## triclinic Mg<sub>5</sub>SbZn<sub>3</sub>S<sub>9</sub> [#1], middle dopant–dopant configuration
PBEsol results
remark: doubtful
calculated width of the largest electronic gap close to E<sub>F</sub>: 0.785 eV